{"formula": "FeCo2Pt5Ni2", "sg": "P4/mmm", "case": "(110) surface, 5.7 Å film", "xc": "DFT-PBEsol", "density of states within about 0.2 eV of the Fermi level [states/eV per atom]": 1.441, "spin polarisation near the Fermi level [%]": -47.17, "largest spin moment on one atom [μB]": 3.212}
{"formula": "Al2Ga3As3Sb2", "sg": "Cm, monoclinic", "case": "point defect Te_{As} (next to 1 Al and 3 Ga), 1 out of 9", "xc": "LAK", "remark": "doubtful: it includes the strain energy of another functional's geometry", "substitution energy [eV]": 1.21}